We ran DFT-r2SCAN on CaSc<sub>2</sub>S<sub>4</sub> [#62] and found that its crystallographic density D<sub>x</sub> is 2.95 g/cc, its ΔE vs. competing phases is -4 meV/atom and its crystal binding energy relative to isolated atoms is 5.41 eV atom⁻¹. When the (01-11) face of K<sub>3</sub>(TeO<sub>3</sub>)I [#143] is calculated with DFT-r2SCAN, the specific surface energy is 0.13 J m⁻².